Computed values

adsorbate-free W(110), Br atom (bonded to Hf, and to 2 W of the surface; one of 2 alike) of intact adsorbed HfBr4, surface coverage 0.88 nm⁻²; RPBE ΔSCF on r²SCAN+rVV10 geometries (remark: its lab check passed, but had no case like this; at best metastable, as a reacted form is lower); binding energy of the Br 3d5/2 photoemission line (zero at the Fermi level, calibrated using one measured line): 69.82 eV
gaseous TaCl4(acac)⁻, doublet, anion of: (acetylacetonato)tetrachlorotantalum; ωB97X-D3(BJ); ZPE correction: 3.175 eV
an O dangling bond (backed by one Si) near the interface of amorphous SiO2 on monolayer MoS2, 0.5 Å into the amorphous SiO2 from interface 1; TASK (remark: one site in one model; a metastable level in HSE06; includes a wider rearrangement of the stack; not converged with the cell's size; the same calculation in HSE06 missed its lab check); trap energy above the valence band of 1L MoS₂, +1/0 transition: 0.43 eV; trap energy above the valence band of 1L MoS₂, 0/-1 transition: 0.17 eV
interstitial H in amorphous In-Ga-Zn oxide (In:Ga:Zn = 10:1:1), 177-atom sample no. 5; HSE (remark: a learned potential made the glass; the activation energy is too high, to judge by measurements); percolation barrier for migration, referenced to the deepest site, charge +1: 1.50 eV
gaseous HfClBr3, name: tribromochlorohafnium; ωB97M-V//ωB97X-D3(BJ); contribution of bromine 4p atomic orbitals to the molecular orbital that loses an electron on vertical ionization: 100 %; r_rms (ionized orbital, vertical ionization): 2.6 Å
gaseous AuCl(C2H4), name: chloro(ethylene)gold; ωB97M-V without VV10//ωB97X-D3(BJ); permanent electric dipole moment: 6.15 D
adsorbed (CH₃)₃CNH₂ on Ru(0001); detailed balance with unit sticking on rev-vdW-DF2 (remark: this method missed its lab check on binding energies); desorption rate constant at 200 °C, log10(k/s⁻¹): 2.4; desorption rate constant at 300 °C, log10(k/s⁻¹): 4.9; desorption rate constant at 400 °C, log10(k/s⁻¹): 6.7
an O vacancy in a stack of amorphous Al2O3 between W(110) electrodes, 1.3 Å from the electrode's outer plane at interface 2, at a site bonded to 1 Al + 3 W, 8.8×10¹³ per cm²; GGA-PBEsol (remark: one site in one model; only its sign was checked against measurements); shift in electron barrier height (positive if the EWF increases): -0.04 eV